Simulation summary

rev-vdW-DF2 on r2SCAN+rVV10 geometries predicts that the reaction Si-H + H2O → Si-OH + H2 of one molecule with one Si-H bond in silicon-rich amorphous SiN:H containing 13 at.% hydrogen (modeled as Si52N56H16) (at one 1.48 Å bond picked as typical, with the attacked Si bonded to 1 H, 2 N and 1 Si, and the leaving H to 1 Si) (remark: not checked against measurements; the glass is a bond-switching model) has a ΔE(free molecule + empty glass → pre-reaction complex) of -0.04 eV.